Calculated properties

Task: estimate the r2SCAN result for BiAlO3 (space group Pcca).
Answer: ε_inf 4.37, min ω_opt(Γ) 27 cm-1 and highest zone-centre phonon wavenumber with the longitudinal-optical (LO) correction 842 cm-1

Task: estimate the r2SCAN result for monoclinic TaThNdSiO₈ (space group C2).
Answer: ε_inf 4.13, min ω_opt(Γ) 90 cm-1 and highest zone-centre phonon wavenumber with the longitudinal-optical (LO) correction 952 cm-1

Q: What does r2SCAN give for trigonal TaHfLaO₆ (space group P312)?
A: The ε_inf is 4.12, the min ω_opt(Γ) is 69 cm-1 and the highest zone-centre phonon wavenumber with the longitudinal-optical (LO) correction is 740 cm-1.

Q: What does r2SCAN+U give for monoclinic Mo₂Ra₃O₉ (space group Cm)?
A: The ε_inf is 4.31, the min ω_opt(Γ) is 4 cm-1 and the highest zone-centre phonon wavenumber with the longitudinal-optical (LO) correction is 868 cm-1.